DFT results

Calculations on the SiH$_2$I$_2$* → SiHI$_2$* + H* step on Si-terminated NbSi$_2$(10$\bar{1}$2) at a CH$_3$ precoverage of 7.8 nm⁻² (slab cell with a surface area of 1.53 nm²) with optB88-vdW//rev-vdW-DF2 (remark: the same calculation in rev-vdW-DF2 missed its lab check on clean surfaces' barriers; the surface itself rearranges; the layer rearranges into a higher form than its reference, and a lower one may exist; may include a further rebuilding of the surface; any barrier to entering the layer is left out) yield a transition-state energy relative to the gas-phase reactant of 0.75 eV. Calculations on niobium on a lattice site (NbGe) in Ge (uncharged, 1 unpaired e⁻, niobium relaxed to a quasi-interstitial position beside the vacated site) with DFT-HSE06 (remark: rough, as its electronic state depends on the k-points) yield an on-site IFC of Nb (softest axis) of 11.3 eV/Å², an intermediate principal on-site spring constant k$_{mid}$ of niobium of 12.1 eV/Å² and a Nb self-force constant along the stiffest principal axis of 16.6 eV/Å². Calculations on the Mn-Mn pair (Mn on Cu's site) in CuAl$_2$ (space group I4/mcm, tetragonal) (θ structure, 96-site cell, d = 4.84 Å (ideal site spacing 4.79 Å), 1 host atom neighbouring both, moments antiparallel) with DFT-r2SCAN (remark: not checked against measurements; the functionals find different magnetic states) yield a binding energy of the complex (positive if association is favoured) of 0.003 eV. Calculations on a Zn atom (bonded to 5 O; 3.13 Å from the defect) at interstitial H (charge -1; as H on metal; nearest metals In at 1.8 Å, Zn at 1.9 Å, Zn at 2.5 Å, Zn at 3.0 Å and Zn at 3.0 Å) in amorphous In-Ga-Zn oxide (In:Ga:Zn = 1:3:6) with DFT-r2SCAN (remark: such values missed their lab check; a learned potential made the glass; usually not the lowest form at this charge) yield a ⁶⁷Zn NMR quadrupolar coupling parameter C_Q of 36.1 MHz and a quadrupolar asymmetry of 0.13. With BEEF-vdW on rev-vdW-DF2 geometries, we obtain for an ordered monolayer of the alkyne C10H18 (R-C≡CH → RCC* + ½ H2, R = octyl) on unmodified rhodium (111) (areal density 4.02 nm⁻², 1-molecule supercell) (remark: this kind of calculation missed its lab check; such changes were mostly too negative) a work function change upon coating of -1.33 eV. Calculations on a zirconium atom occupying an aluminum lattice site neighboring a zinc atom occupying an aluminum lattice site (ZrAl–ZnAl) in sapphire (Al$_2$O$_3$) (charge +1, spin 1/2, about C1 symmetry, nucleus: Al with 6 O at 1.85 to 1.96 Å, 1.93 Å from the atom with the most spin) with r²SCAN on HSE06 geometries yield a quadrupole coupling constant C$_Q$(²⁷Al) of 3.36 MHz and a site spin magnetisation (Voronoi-cell integration) of -0.005 electrons. Calculations on the potassium interstitial (K$_\text{i}$) in BN (space group F$\bar{4}$3m, cubic) with DFT-r2SCAN yield a Bader charge of the K atom in charge state +1 of 0.35 e. Calculations on a cadmium atom occupying an yttrium lattice site (CdY) in Y$_3$Al$_5$O$_{12}$ garnet with r²SCAN with HSE06 band edges (remark: a charge may not be stable; a further charge may be stable; this method missed its lab check) yield a most positive thermodynamically stable charge state of 1 e.